Calculated properties

formula & system & method & remark & core-level C 1s binding energy (from the vacuum level of the adsorbate-free surface, calibrated to one measured line) [eV] \\
\hline
silanol-terminated SiO$_2$ (α-cristobalite, (101) face) with 4.9 single ≡Si–OH sites per nm² & C atom (in C7H15N2, which has no bond to the surface; bonded to H and 2 C) of reacted N,N'-dimethyl-2,4-pentanediimine (enamine) (turned into C7H15N2 (with H from the slab, with no bond to the surface)), surface concentration Γ = 0.61 nm⁻² & HSE06 ΔSCF on r2SCAN+rVV10 geometries & its lab check passed, but had no case like this; other products may be lower & 290.13 \\